First-principles data

reaction Ru(cod)(CO)3* → Ru(cyclo[CCH2CH2CHCHCH2CH2CH])(CO)3* + H* on Ru(0001) precovered with 1.3 cod per nm², 1.59 nm² cell, cod: 1,5-cyclooctadiene | harmonic transition-state theory on optB88-vdW//rev-vdW-DF2 (remark: the same calculation in rev-vdW-DF2 missed its lab check on clean surfaces' barriers; an adsorbed state may be short-lived; only an estimate, as no saddle converged; may be too fast, as any rise to the separated fragments isn't counted) | log10 of the forward rate constant in s⁻¹ (200 °C) 6.4 | log10 of the forward rate constant in s⁻¹ (300 °C) 7.6 | log10 of the forward rate constant in s⁻¹ (400 °C) 8.4